MnFeSe2 [P42/nmc]
functional: r2SCAN+rVV10
remark: the magnetic order is undecided
largest atomic moment: 3.95 μB
magnetisation: 0.00 T
lead of parallel spins over the best other order: -350 meV per magnetic atom

tantalum iron antimonide (TaFe3Sb2) [P-4m2]
functional: r²SCAN
largest atomic moment: 3.07 μB
magnetisation: 0.00 T
size of the spin polarisation at Fermi level: 0.0 %
lead of parallel spins over the best other order: -32.6 meV per magnetic atom